| formula | space group | case | method | remark | result |
|---|---|---|---|---|---|
| C4H12Br2CuN20 | P4nc | - | HISS | - | total magnetic moment per atom 0.0 μB per atom |
| CsCl-type MnV | - | - | HSE06 hybrid DFT | - | D(E) averaged from about 0.2 eV below to about 0.2 eV above EF 0.166 states/eV per atom; Fermi-surface average of vF 8.058 10⁵ m/s |
| Mn4CdGaC2 | P-6m2 | keeping the Mn4ZnGaC2 lattice | GGA-PBEsol | - | total magnetic moment per atom 0.9 μB per atom |
| RuW3Ni2Ag2Al8 | Fmmm | - | BEEF-vdW | - | atomic volume 15 Å^3/atom |
| Cd2WVN4 | P-6m2 | - | r2SCAN+SOC | - | total magnetic moment per atom 0.1 μB per atom |
| CsCl-type CaO | - | under 6 GPa | WC | - | hole effective mass (harmonic mean over directions) 0.693 mₑ |
| Hf3Ni4 | I4/mmm | - | r2SCAN meta-GGA | - | theoretical band-gap energy 0.0 eV |
| VMnCoNi | Pmmm | - | r2SCAN meta-GGA | doubtful: it relaxed to a cell whose proportions differ from the given one's by over 8% | softest optical mode frequency at q = 0 (negative if unstable) 195.7 1/cm |
| GeSn4S7Se3 | P3m1 | - | PET-OMAD-S (machine-learned potential) | doubtful: it includes the strain energy of another functional's geometry | E_f -0.4 eV atom⁻¹ |
| Co3Ni | P-6m2 | under 8 GPa | GGA-PBEsol | - | D(E) averaged from about 0.2 eV below to about 0.2 eV above EF 0.952 states/eV per atom; Fermi-surface average of vF 3.049 10⁵ m/s; spin polarization ratio near the Fermi energy -67.22 %; maximum site-projected spin moment 1.575 μB; local orbital moment on the most magnetic species 0.063 μB |
| K3Nb2S11 | C2/c | - | PET-OMAD-S (machine-learned potential) | - | E_f -0.9 eV atom⁻¹ |
| Li4Bi2Al2Se3S5 | P1 | - | ωB97X | - | theoretical minimum direct energy gap 6.674 eV |
| CSe | P213 | - | HSE06+D3 | - | elastic stiffness constant C11 2.95 GPa; elastic stiffness constant C12 3.62 GPa; elastic stiffness constant C44 1.50 GPa |
| Au5NiP | P4/mmm | - | GGA-PBEsol | without LO-TO splitting | maximum zone-center phonon frequency (no LO-TO splitting) 237 1/cm |
| Cd4HgSe2Te3 | R3m | - | GAM | - | atomic volume 36 Å^3/atom |
| V3B4 | Immm | +1.5% [001] uniaxial strain | r2SCAN meta-GGA | - | D(E) averaged from about 0.2 eV below to about 0.2 eV above EF 0.390 states/eV per atom; total energy per atom referenced to zero strain 3.630 meV/atom; σ (uniaxial, tension positive) 9.078 GPa |
| RaHg2P2 | P-3m1 | - | HSE06 hybrid DFT | - | D(E) averaged from about 0.2 eV below to about 0.2 eV above EF 0.040 states/eV per atom |
| Na2UO4 | Pbam | - | r2SCAN meta-GGA | - | hole effective mass (harmonic mean over directions) 3.318 mₑ |
| zinc-blende MnN | F-43m | - | GGA-PBEsol | - | elastic stiffness constant C44 12.27 GPa; ν (Hill average) 0.465; polycrystalline longitudinal sound velocity 7.281 km/s; shear sound speed (polycrystalline) 1.875 km/s; ΘD (elastic) 302.9 K |
| CoPtPd2 | I-4m2 | - | HSE06 hybrid DFT | doubtful: the run may have ended in a false, metastable or unconverged electronic or spin state | D(E) averaged from about 0.2 eV below to about 0.2 eV above EF 0.667 states/eV per atom; spin polarization ratio near the Fermi energy -48.45 % |
| Al4NbC5 | I4/m | keeping the Hf4NbC5 lattice | r2SCAN meta-GGA | - | ⟨dNN⟩ 2.263 Å; mean distance between the aluminum site and the 6 closest atoms 2.306 Å |
| CaLa2PbO6 | R-3 | - | MACE-MPA-0 (machine-learned potential) | - | atomic volume 16 Å^3/atom |
| D019 Co3Pt | P63/mmc | spins parallel | GGA-PBEsol | - | theoretical band-gap energy 0.0 eV |
| TcCl6 | P-31m | - | r2SCAN+rVV10 | - | total magnetic moment per atom 0.1 μB per atom |
| Zr2AuZn3 | R-3m | - | SOGGA11 | - | D(E) averaged from about 0.2 eV below to about 0.2 eV above EF 1.323 states/eV per atom |
| RuRhNiCo | Cmm2 | - | r2SCAN-L | - | D(E) averaged from about 0.2 eV below to about 0.2 eV above EF 1.534 states/eV per atom; Fermi-surface average of vF 2.879 10⁵ m/s; spin polarization ratio near the Fermi energy -28.01 %; maximum site-projected spin moment 1.864 μB |
| pyrochlore Sc2Si2O7 | Fd-3m | +2.25% shear strain between [001] and [110] | r2SCAN meta-GGA | - | ⟨dNN⟩ 1.838 Å; d_min(O–first shell) 1.761 Å; longest O bond length in the first coordination shell 2.020 Å |
| RbGeCl3 | R-3 | - | HSE06 hybrid DFT | - | E_f -1.3 eV atom⁻¹ |
| C12H16Cl2AuN4O2 | P-1 | - | r2SCAN+D3(BJ) | - | atomic volume 10 Å^3/atom |
| Ti6O | P-31m | - | WC | - | D(E) averaged from about 0.2 eV below to about 0.2 eV above EF 0.777 states/eV per atom |
| LiAlSe2 | I-42d | - | HSE06+BSE | - | refractive index at λ = 589 nm from the Bethe–Salpeter equation 2.415 |
| PbCd3S4 | Pm | (001) plane strained biaxially by +2.25% | TM | doubtful: it relaxed to a cell whose proportions differ from the given one's by over 8% | theoretical minimum direct energy gap 1.623 eV |